Q: What does r2SCAN meta-GGA give for the (210) surface plane of cubic Ba3InN (Pm-3m)?
A: The surface energy per unit area is 0.4 J/m2.

Q: What does r2SCAN meta-GGA give for the (221) surface plane of cubic CrReTa2 (Fm-3m) (treated as non-magnetic)?
A: The surface energy per unit area is 3.5 J/m2.

Task: estimate the r2SCAN meta-GGA result for the (101) surface plane of monoclinic Lu12O28PSb3 (C2/m).
Answer: surface energy per unit area 1.2 J/m2

Task: estimate the r2SCAN+rVV10 result for the (131) surface plane of orthorhombic GaOZr3 (Cmcm).
Answer: surface energy per unit area 2.0 J/m2

Task: estimate the r2SCAN+rVV10 result for the (10-10) surface plane of rhombohedral Br6MgRb4 (R-3c).
Answer: surface energy per unit area 0.3 J/m2

Task: estimate the r2SCAN meta-GGA result for the (021) surface of Zr2Ta3Ge4 (Pnma).
Answer: surface energy per unit area 2.0 J/m2

Task: estimate the r2SCAN meta-GGA result for the (11-23) surface plane of rhombohedral Fe6Ga (R-3m).
Answer: surface energy per unit area 2.4 J/m2

Task: estimate the r2SCAN meta-GGA result for the (101) surface of InAl2P3 (Cc).
Answer: surface energy per unit area 0.9 J/m2